optPBE-vdW predicts that neutral Ni on the Ag site (Ni_Ag) in Co4Ni3Ag in P2/m (32-site supercell, all Δμ = 0 relative to the elemental phases) (remark: doubtful: it includes the strain energy of another functional's geometry) has a formation energy of -1.39 eV.